[HSE06+D3] Bi4P2Se3 (space group P-3m1, No. 164): calculated smallest direct gap = 0.719 eV
[HSE06] IrBiS (space group P213), -1.2% uniaxial strain along [001]: calculated smallest direct gap = 1.784 eV, energy relative to the unstrained cell = 2.336 meV/atom, uniaxial stress, positive in tension = -3.237 GPa
[DD-PBE0] In5Br4I (space group C2/m): calculated smallest direct gap = 1.927 eV
[r²SCAN] Sc5InGaN7 (space group R3m, No. 160): calculated smallest direct gap = 1.359 eV
[HSE06+D3] C26H16O2 (space group P2_1/c, No. 14), at 0.5 GPa: calculated smallest direct gap = 2.569 eV
[HSE06] SrNbO3 (space group P63mc), at 15 GPa (remark: doubtful): calculated smallest direct gap = 1.656 eV
[evGW0@r2SCAN] Cs2Hg2Br2I3Cl (space group Pm, No. 6), under uniaxial strain of -0.8% in the [001] direction: calculated smallest direct gap = 4.277 eV
[MS-PBEl] C4H4Cl2 (space group P-1): calculated smallest direct gap = 3.224 eV
[r2SCAN+D4] C6Cl2N2S4 (space group P2_1/c, No. 14), +1.2% (001) biaxial strain: calculated smallest direct gap = 0.992 eV
[HSE06+D3(BJ)] VSnIrS6 (space group Cm): calculated smallest direct gap = 1.016 eV
[HSEsol] Na2ThP2 (space group P-3m1): calculated smallest direct gap = 2.179 eV, shear modulus (Hill average) = 33.72 GPa, Young's modulus (Hill average) = 83.08 GPa, elastic constant C11 = 117.2 GPa, elastic constant C12 = 34.88 GPa, elastic constant C13 = 29.63 GPa
[MS-PBEl] Sr3PbHf2O9 (space group P-3m1, No. 164): calculated smallest direct gap = 3.421 eV